First-principles data

stannite Cu2SiTe4Zn, carbon at the silicon position, 1-in-5 replacement | hybrid DFT (HSE06) (remark: doubtful) | computed widest gap near the Fermi level: 0.880 eV [experiment: undoped Cu2SiTe4Zn (tetragonal, I-42m): band gap = 1.47 eV]
matlockite-type ClOTb(100) surface, slab thickness = 3.9 Å | DFT (r2SCAN) | surface energy: 0.43 J/m2
rhombohedral La3MgZn4(10-10) surface (R-3m, No. 166), slab thickness = 7.3 Å | MS1 | work function: 2.98 eV
beta-B2Mo, nickel at the molybdenum position, 1-in-8 replacement | DFT-PBEsol | substitution energy: 2.22 eV
orthorhombic AgBi3Br2O4(110) surface (Amm2, No. 38), slab thickness = 7.8 Å | HSE12 | electron affinity: 2.92 eV
Na6P2SbSe7 (Cm), middle pair | DFT-PBEsol | net spin moment of the cell: 2 μB | largest spin moment on one atom: 0.259 μB | interaction energy of the pair (negative for attraction): -0.095 eV
Heusler Co2GaMn, palladium at the manganese position, 1-in-8 replacement | MS-PBEl (remark: doubtful: it includes the strain energy of another functional's geometry) | substitution energy: 0.92 eV
La2Rh2Pd (Immm), (100) surface, 6.9 Å film | vdW-DF2 | work function: 3.61 eV
chalcopyrite AlCuS2, antimony at the aluminum position, 1-in-8 replacement | MACE-MPA-0 (machine-learned potential) | substitution energy: 3.35 eV
tetragonal Al2GeSe(110) surface (I-42d, No. 122), slab thickness = 8.1 Å | DFT (r2SCAN) | ionization potential: 5.20 eV
monoclinic Ge6S3SnTe4 (Cm, No. 8), neutral vacant sulfur site (next to 3 Ge), 28-atom supercell, referenced to the pure elements | WC (remark: doubtful: it includes the strain energy of another functional's geometry) | formation energy: 1.70 eV
trigonal O6PtSrTe(11-20) surface (P312, No. 149), slab thickness = 7.9 Å | HISS | electron affinity: 4.63 eV
orthorhombic CaGa2Ge2Sr2 (Immm, No. 71) | optB88-vdW (remark: doubtful: it includes the strain energy of another functional's geometry) | formation energy: -0.62 eV/atom
tetragonal BaFGaSb(101) surface (P4/nmm, No. 129), slab thickness = 8.3 Å | DFT (r2SCAN) | electron affinity: 3.42 eV
SiN2 (Pa-3) | DFT (r2SCAN) | volume: 7.3 Å³/atom
MoRu3Ni2 (Amm2), (010) surface, 8.0 Å film | DFT (r2SCAN) | work function: 4.30 eV
GaAlP2 (P2/m), (001) surface, 6.5 Å film | DFT (LDA) | ionization potential: 5.66 eV
hexagonal BaBiLi(11-20) surface (P6_3/mmc, No. 194), slab thickness = 12.4 Å | vdW-DF-cx | computed smallest direct gap: 0.167 eV
Bi6Se4S2Te3 (Cm) | GAM (remark: doubtful: it includes the strain energy of another functional's geometry) | formation energy: -0.15 eV/atom
MoNi2Al (P4/mmm), (110) surface, 7.6 Å film | r2SCAN+rVV10 | computed band gap: 0.00 eV
trigonal PdSb2Ti6 (P31m, No. 157), neutral vacant titanium site (13-fold site), 27-atom supercell, referenced to the pure elements | DFT-PBEsol | formation energy: 2.31 eV
tetragonal Ca2Ge4PdPt3 (P-4m2, No. 115), neutral palladium-on-platinum antisite defect (4-fold site), 30-atom supercell | HSE03 | density of states within about 0.4 eV of the Fermi level: 0.383 states/eV per atom
Bi2Si3O9 (P63/m), Zn substituting for Bi, 1 in 4 | MACE-MPA-0+D3(BJ) (machine-learned potential) | substitution energy: 2.46 eV
rhombohedral AsLaNZn(11-20) surface (R3m, No. 160), slab thickness = 7.9 Å | AM05 (remark: doubtful: it includes the strain energy of another functional's geometry) | surface energy: 0.81 J/m2
V2AuS4 (Imm2), (100) surface, 7.8 Å film | hybrid DFT (HSE06) (remark: doubtful: it includes the strain energy of another functional's geometry) | surface energy: 0.92 J/m2
monoclinic ordered Ge0.5Si5.5C (Cm, No. 8), neutral vacant silicon site (site 11 of 11), 28-atom supercell, referenced to the pure elements | optB88-vdW (remark: doubtful: it includes the strain energy of another functional's geometry) | formation energy: 2.21 eV
ZrTaSe2Te2 (P-3m1) | HSE06+D3(BJ) | elastic constant C33: 79.44 GPa | elastic constant C44: 31.94 GPa | Poisson's ratio (Hill average): 0.175
orthorhombic Ba4GaO8Ta (Cmmm, No. 65) | BEEF-vdW | computed widest gap near the Fermi level: 3.552 eV | computed gap between filled and empty levels: 3.552 eV
rhombohedral BiCuSr(11-20) surface (R3m, No. 160), slab thickness = 6.9 Å | DFT (r2SCAN) | surface energy: 0.73 J/m2
KMo3Te3 (P63/m) | PET-OMat-S (machine-learned potential) | elastic constant C44: 12.73 GPa | Poisson's ratio (Hill average): 0.236 | longitudinal speed of sound in a polycrystal: 2.790 km/s | transverse speed of sound in a polycrystal: 1.639 km/s | elastic Debye temperature: 178.2 K
tetragonal Br6SeTl2 (I4/m, No. 87), neutral selenium-on-bromine antisite defect (site 1 of 2), 36-atom supercell | vdW-DF2 | net spin moment of the cell: 1.002 μB | largest spin moment on one atom: 0.393 μB
rhombohedral MgPb3S4(11-20) surface (R-3m, No. 166), slab thickness = 10.1 Å | DFT (r2SCAN) | surface energy: 0.46 J/m2